| crystal | system | theory | excess potential energy over the defect-free crystal at t = 882.19 fs [eV] | excess potential energy over the defect-free crystal at t = 1324.69 fs [eV] |
|---|---|---|---|---|
| antimony telluride | recoil event initiated on the tellurium sublattice, tetradymite-type (R-3m), 3-fold Sb coordination of the PKA, 140 atoms, 0 K, r2SCAN+rVV10 lattice constants, PKA launched ~3° from the bond vector to one neighbour, 3° from the nearest PKA→neighbour bond vector, polar angle 53° from c, passing 0.2 Å from the Sb atom 3.0 Å along its path, one run with E_PKA = 35.7 eV | r2SCAN molecular dynamics | 11.75 | 9.62 |